{"compound": "VGeSb", "system": "(100)-oriented slab, slab thickness of about 7 Å, indexed in the ordered cell, V atoms nearest the surface replaced with Nb", "method": "HSE06", "magnetic moment [μ_B/atom]": 0.31}
{"compound": "Ti3TaAl2C2", "space_group": "P3m1, no. 156", "system": "Nb_Ti center (site 2 of 3), on 1 of 12 sublattice sites", "method": "SOGGA", "electronic DOS in a window of about ±0.4 eV centered on the Fermi energy [states/eV per atom]": 0.363}
{"compound": "Ba2SiSe4", "space_group": "P21/m, no. 11", "system": "Ge_Si center, on 1 of 4 sublattice sites", "method": "PET-MAD-S 1.6 (machine-learned potential)", "substitutional energy [eV]": 0.81}
{"compound": "La2Rh2Au", "space_group": "Cmmm, no. 65", "system": "V_Au^{0} center, 25 atoms per supercell, pure elements as reference", "method": "r2SCAN", "formation enthalpy [eV]": 1.89}
{"compound": "HfFeRhAl", "system": "(110)-oriented slab, approximately 9 Å thick, with Tl on the outermost Al sites", "method": "HSE06", "electronic DOS in a window of about ±0.2 eV centered on the Fermi energy [states/eV per atom]": 0.261, "spin polarization P close to the Fermi level [%]": 28.60, "maximum spin magnetic moment on a single atom [μ_B]": 2.543}
{"compound": "LiF", "space_group": "I4/mmm, no. 139", "system": "V_F^{0} center, biaxially strained by -1.6% in the (001) plane, cell of 32 atoms", "method": "PBEsol", "total spin magnetic moment of the cell [μ_B]": 1, "maximum spin magnetic moment on a single atom [μ_B]": 0.018}
{"compound": "Ca2Zn3InGa4", "space_group": "P-4m2, no. 115", "method": "LDA", "electronic DOS in a window of about ±0.4 eV centered on the Fermi energy [states/eV per atom]": 0.305}
{"compound": "Cs2Ru4AsP3", "space_group": "Amm2, no. 38", "method": "r2SCAN", "atomic volume [Å^3/atom]": 23.4}
{"compound": "InGeS3", "system": "Te_S center in a sheet, dopant: Te, 16.7%", "method": "PBEsol", "remark": "doubtful", "ionization potential (IP) [eV]": 5.99}
{"compound": "Sc2NbZn", "space_group": "P4/mmm, no. 123", "system": "(110) slab, film 6.5 angstroms in thickness", "method": "HSE06", "calculated band gap E_g [eV]": 0.00}
{"compound": "SmRh2Si2", "space_group": "Fmmm, no. 69", "method": "PBEsol", "atomic volume [Å^3/atom]": 16.5}
{"compound": "Cu8TiPt2", "space_group": "Cm, no. 8", "method": "optPBE-vdW", "calculated band gap E_g [eV]": 0.00}
{"compound": "Ag5Cu", "space_group": "Amm2", "system": "(010) surface, 7.0 Å film", "method": "HSE06", "work function Φ [eV]": 4.13}
{"compound": "Ba3Al2GeSi", "space_group": "Imm2", "system": "(010) surface, 12.5 Å film", "method": "PBEsol", "electronic DOS in a window of about ±0.2 eV centered on the Fermi energy [states/eV per atom]": 0.688}
{"compound": "Pb4CdS3Se2", "space_group": "I4mm, no. 107", "system": "(100) slab, film 6.3 angstroms in thickness", "method": "r2SCAN", "remark": "doubtful", "work function Φ [eV]": 4.24}
{"compound": "Sr3Au4Al2", "space_group": "C2/m", "system": "neutral Sr interstitial, 27-atom cell, from the pure elements", "method": "r2SCAN", "formation enthalpy [eV]": 1.77}